Crystal, Case, Functional, Remark, log10 of the upper limit to the high-pressure-limit rate constant (s⁻¹) at 200 °C, log10 of the upper limit to the high-pressure-limit rate constant (s⁻¹) at 300 °C, log10 of the upper limit to the high-pressure-limit rate constant (s⁻¹) at 400 °C
gas-phase reaction Hf(OH)2 → Hf(OH) + OH, -, a collision-limit estimate on ωB97M-V//PBE0-D3(BJ), not checked against measurements; spin-orbit coupling is treated only roughly, -43.4, -32.8, -25.3
gas-phase reaction BaEt2 → BaEt + Et, -, a collision-limit estimate on CCSD(T)//PBE0-D3(BJ), not checked against measurements, -0.2, 3.2, 5.6
gas-phase reaction SnH3Cl → SnH3 + Cl, -, a collision-limit estimate on r2SCAN-D4//PBE0-D3(BJ), not checked against measurements, -25.7, -18.3, -13.2
gas-phase reaction Sc(acnac)3 → Sc(acnac)2 + acnac, acnac: 4-methylamino-3-penten-2-onato, a collision-limit estimate on ωB97M-V//PBE0-D3(BJ), not checked against measurements; the functionals disagree widely, -30.4, -21.3, -14.9